First-principles data

| Compound | Case | Functional | Remark | Result |
|---|---|---|---|---|
| Si(100)-(2×1):H,NH₂ with one of each on every dimer and all NH₂ along the same edge of the row | surface N atom (bonded to 2 H and Si, and to Si of the adsorbate; 0.1 Å above the adsorbate-free surface's top heavy atom) beside intact adsorbed SiF4, coverage 0.85 per nm² | r2SCAN ΔSCF on r2SCAN+rVV10 geometries | its lab check passed, but had no case like this | N 1s BE (vs. E_vac of the adsorbate-free surface, one-point calibration to experiment) 403.84 eV |
| α-AlF3(01-12) at its sixfold site | reaction AlH3* → Al vacancy + AlH3(g) at a top Al atom (originally bonded to 6 F), 1.92 nm² cell | r2SCAN+rVV10 | not checked against measurements | desorption energy (E_des) of the etch product 4.45 eV |
| amorphous In-Ga-Zn oxide (In:Ga:Zn = 1:1:2) | O atom (bonded to 1 Ga and 2 Zn; 2.89 Å from the defect) at an O vacancy (charge +2; the missing O was bonded to 2 Ga and 1 Zn; nearest metals Zn at 2.6 Å, Ga at 2.9 Å, Ga at 3.0 Å, Zn at 3.1 Å and Zn at 3.2 Å) | LAK on r2SCAN geometries | such values missed their lab check; a learned potential made the glass; includes a lasting rearrangement of the glass; the sign means little, as η is near 1 | C_Q(¹⁷O) 4.88 MHz |
| layered perovskite Sr₅Ti₄O₁₃ (Ruddlesden-Popper) with 2 K in place of Sr and 2 Ta in place of Ti for every 2 formula units | lowest arrangement found, stress-free, space group C2 | DD-PBE0 on r2SCAN+rVV10 geometries | not checked against measurements | theoretical band-gap energy 3.7 eV |
| SiO₂(101) (α-cristobalite, 4.9 single silanols/nm²) | reaction Y-O-H* + SiH(NMe2)3 → Y-O-SiH(NMe2)2* + HNMe2 (next cycle's ligand exchange; following O-H* + YCp3 → O-Y(C5H5)2* + CpH and then O-Y(C5H5)2* + H2O → O-Y(C5H5)(OH)* + CpH and then O-Y(C5H5)(OH)* + H2O → O-Y(OH)2* + CpH; the grafted Y is bonded to three O and one OH of the surface), 1.63 nm² cell | r2SCAN+rVV10 | a surface group had already gained or lost an atom, unlike in the equation; the reference surface relaxed to a lower form; the starting fragment isn't quite the equation's | vacuum-referenced highest occupied level of the reacted slab once any volatile product has desorbed -5.20 eV; lowest unoccupied orbital energy of the slab on the vacuum scale after the step, once any gaseous product has left -1.71 eV; outward dipole moment change Δμ per cell after the reaction step, relative to the surface before it, excluding any gas-phase product -0.23 e Å |
| the second intermediate in the aqueous cleavage of the Si-N bond of SiF3-NHSiH3 (a cluster model of silicon nitride) by OH⁻ | 4 further explicit waters, etchant at 1 mol/L, associative path; at this point: adduct | ωB97M-V/SMD//B3LYP-D4 | - | Si–N(leaving group) Wiberg bond index 0.44; IAO-derived charge of the silicon center 1.98 e; net atomic charge of the leaving N from IAO population analysis -0.96 e; Si–O Wiberg index for the newly created bond 0.83 |
| a Si dangling bond (backed by one Ge, one O and one Si) near the interface of HfO2/SiO2 on Si0.5Ge0.5(001) strained to Si | 0.4 Å into the Si0.5Ge0.5 from interface 4, the lower (001) face of Si0.5Ge0.5 against SiO2, total charge 0, reaction: among the atoms of Si• + HF, a step that breaks Hf-F and forms Si-F | r2SCAN+rVV10 | one path at one site in one model; the products have a lower arrangement; not checked against measurements | final-state energy on the reaction path, measured from the unreacted neutral dangling bond and isolated HF -1.30 eV |
| pristine m-HfO₂(1̄11) surface | band of the umbrella of CH3 bonded to Si (2 modes per cell) at the reacting site after the step SiMe2(NMe2)2 → SiMe2(NMe2)* + NMe2*, 1.3 nm² cell | rev-vdW-DF2 | such values missed their lab check in r2SCAN+rVV10; the product may have lower forms | mean harmonic wavenumber weighted by IR intensity 1245 cm⁻¹ |